| Formula | Symmetry | Case | Theory | Remark | log₁₀ solubility of S (S/host atomic ratio) at 100 °C | log₁₀ solubility of S (S/host atomic ratio) at 400 °C | log₁₀ solubility of S (S/host atomic ratio) at 800 °C |
|---|---|---|---|---|---|---|---|
| hexagonal Co | P63/mmc | interstitial sulfur, FM, p_H2S = p_H2 = 1 bar, compound phases excluded | RPBE | not checked against measurements | -39.3 | -22.7 | -14.9 |
| TiAl3 | I4/mmm | interstitial S, under 1 bar of S2, if no compound forms | r2SCAN+rVV10 on rescaled r2SCAN geometries | not checked against measurements | -22.8 | -15.0 | -11.4 |
| hexagonal WC | P-6m2 | interstitial sulfur, S on the C site with the host atom pushed off it, p(S2) = 1 bar, assuming no compound formation | RPBE on rescaled r2SCAN geometries | not checked against measurements | -79.1 | -46.0 | -30.6 |
| orthorhombic Mo2C | Pbcn | interstitial sulfur, S kicks out one C and occupies its site, H2S and H2 partial pressures of 1 bar each, neglecting compound formation | PBEsol on rescaled r2SCAN geometries | not checked against measurements; the lowest interstitial has a host atom off its site, which may take a high barrier to reach; in the undisturbed crystal it would dissolve less, bind to vacancies more strongly and perhaps move faster | -42.6 | -24.8 | -16.4 |
| tetragonal RuO2 | P42/mnm | interstitial sulfur, in 1 bar H2S + 1 bar H2, provided no compound precipitates | PBEsol on rescaled r2SCAN geometries | not checked against measurements; run without spin, though r2SCAN would give the crystal moments | -56.9 | -33.0 | -21.8 |